Calculated properties

We ran optB88-vdW on HfNb2Mo3N6 (P312) and found that its density of states within about 0.4 eV of the Fermi level is 0.386 states/eV per atom.
We ran DFT-HSE06 on the (110) face of cesium lead iodide (CsPbI₃) (Cmcm, no. 63) (9.0 Å thick) and found that its electron affinity is 2.8 eV.
We ran DFT-r2SCAN on the (110) face of Sc₂NiGa (P4/mmm, no. 123) (9.1 Å thick) and found that its mean distance to the nearest neighbour is 2.649 Å, its distance between the film's outermost nuclei is 7.068 Å and its shortest distance between two atoms is 2.495 Å.
We ran rSCAN on zirconium molybdate (ZrMo₂O₈) (C2/m, no. 12) and found that its median energy of the optical transitions is 6.732 eV.
When Tl₂RuCl₂Br₄ (C2/m, no. 12) is calculated with TM, the magnetic moment is 0.2 μB per atom.
When Ge incorporated on the As sublattice in K₃Ag₃As₂ (R-3m, no. 166) (on 1 of 8 sublattice sites) is calculated with DFT-r2SCAN, the net spin moment of the cell is 1 μB and the largest spin moment on one atom is 0.223 μB.
We ran DFT (LDA) on the (10-10) surface of V2W (P-3m1) (3.7 Å film) and found that its work function is 4.5 eV.
When CaMg₂Co₉ (C2/m, no. 12) is calculated with DFT-PBEsol, the density of states within about 0.4 eV of the Fermi level is 1.189 states/eV per atom, the spin polarisation near the Fermi level is -64.87 % and the largest spin moment on one atom is 1.679 μB.